Computed values

| Compound | Symmetry | Method | Result |
|---|---|---|---|
| HfSiC2 | P3m1 | PBEsol | softest optical mode frequency at q = 0 (negative if unstable) 160.9 cm-1; mean clamped-ion dielectric constant 11.98; directionally averaged lattice thermal conductivity κL at 300 K 41.64 W/m·K; lattice thermal conductivity perpendicular to the c axis at 300 K 48.98 W/m·K; phonon thermal conductivity along the c-axis at 300 K 26.95 W/m·K; κl,avg (300 K, no isotope scattering) 42.73 W/m·K |
| In2PSb | P-4m2 | LDA | softest optical mode frequency at q = 0 (negative if unstable) 48.52 cm-1 |
| Ta2WN3 | P-62m | PBEsol | softest optical mode frequency at q = 0 (negative if unstable) 147.4 cm-1 |
| RhPtNiAl3 | P4mm | SevenNet-l3i5 (machine-learned potential) | softest optical mode frequency at q = 0 (negative if unstable) 55.68 cm-1 |